Simulation summary

BaSrPd2Ga2 (P-3m1, No. 164) by LDA → density of states N(E) averaged over approximately EF ± 0.4 eV 0.717 states/eV per atom
Cs2LiFeCl6 (Fm-3m, No. 225) by MS-PBEl (remark: not the ground state) → net spin moment 0.5 μ_B/atom
LaTlSeTe(11-20) (R3m, No. 160), slab thickness = 8.9 Å by HSE12s+SOC → electron affinity 2.8 eV
Zr4O (R-3, No. 148), neutral Zr_i center, Zr-rich case, periodic cell with 30 atoms by HSE06 (remark: doubtful: it includes the strain energy of another functional's geometry) → E_f 3.4 eV
AgIBr2(1 0 0) (C2/m, No. 12), slab thickness = 3.7 Å by LDA → ionisation energy 5.7 eV
beta-FeSi2, Cd_Si center (site 2 of 2), dopant: Cd, 6.25% by PBEsol+DMFT → maximum dynamically screened moment of a d shell in the paramagnetic state 1.203 μ_B, maximum equal-time d-shell moment 1.961 μ_B
Ag8Sn3 (C2/m, No. 12), Sb_Sn center (next to 11 Ag and 1 Sn), 1 out of 9 by r2SCAN+SOC (remark: doubtful: it includes the strain energy of another functional's geometry) → substitution energy 0.1 eV
K2IrF6 (P-3m1, No. 164), neutral F_i center, 27-atom supercell by GW (G₀W₀@r2SCAN) (remark: doubtful) → computed widest gap in the density of states around EF 3.659 eV
K2Cd2STeSe (Cm, No. 8) by PBEsol → heat of formation -0.8 eV atom⁻¹
HfIrIn (P-62m, No. 189) by PET-MAD-S 1.6 (machine-learned potential) → C44 98.20 GPa, Hill-averaged Poisson ratio 0.314, longitudinal sound velocity vl (polycrystalline) 4.045 km/s, transverse wave speed cT in a polycrystalline solid 2.105 km/s, Debye temperature from elastic constants 265.6 K
SrRuCoAs2 (I-4m2, No. 119), Ba_Sr center, 1 out of 5 by AM05 (remark: doubtful: it includes the strain energy of another functional's geometry) → substitution energy 0.0 eV
Cu6SnO8 (Fm-3m, No. 225), neutral Sn_i center, 30-atom cell, μi = μi(pure element) by BEEF-vdW (remark: doubtful: it includes the strain energy of another functional's geometry) → E_f 1.2 eV
Ba3Pt7Pd2 (C2/m, No. 12), neutral Ba_i center, 36-atom supercell by r2SCAN+SOC → density of states N(E) averaged over approximately EF ± 0.4 eV 0.482 states/eV per atom
ScCuOS(11-20) (R-3m, No. 166), slab thickness = 7.2 Å by HISS → computed direct band gap 2.715 eV
In2Te3 (P1), sheet, 2 layers by HSE06+D3(BJ) (remark: doubtful) → electron affinity 5.0 eV
ScAuIn(10-10) (P6_3/mmc, No. 194), slab thickness = 4.1 Å by r2SCAN → surface formation energy 1.3 J m⁻²